Within r2SCAN+DMFT at 600 K with U = 6.9 eV and a fixed double counting, paramagnetic, with an assumed rate for phonons, FeCo5Ga4 (space group P4/mmm) (u: 6.9, double counting: fixed, bands: r2scan, kelvin: 600) is found to have a paramagnet's resistivity at 600 K by DMFT of 114 μΩ cm and a paramagnet's Seebeck coefficient at 600 K by DMFT of -20 μV/K.
Sr3Zr2O7 (space group Cmc21) was studied in DFT (r2SCAN), where its bulk modulus equals 138 GPa.
Within Boltzmann equation in the hybrid HSE06+D3, AlGeTe (space group R-3m) (temperature: 300) is found to have a mean lattice thermal conductivity at 300 K by the Boltzmann equation in HSE06 of 17.84 W/(m K), a lattice thermal conductivity in its worst direction at 300 K by the Boltzmann equation in HSE06 of 3.44 W/(m K), a ratio of the best direction's lattice thermal conductivity to the worst's at 300 K by the Boltzmann equation in HSE06 of 7.29, a mean width of the phonons, as a share of their frequency, at 300 K by the Boltzmann equation in HSE06 of 0.38 % and a share of the lattice thermal conductivity that is tunnelling between modes at 300 K by the Boltzmann equation in HSE06 of 0.23 %.
Within DFT (r2SCAN), AgZn2F5 (space group C2/m) is found to have a volume of 13.2 Å³/atom.